Calculated properties

## CaNb4O8 (calcium niobium oxide) (Cm)
DFT (r2SCAN) results
formation enthalpy: -2.88 eV/atom

## La4Ni3O10 (lanthanum nickel oxide) (I4/mmm)
r²SCAN+U results
formation enthalpy: -2.71 eV/atom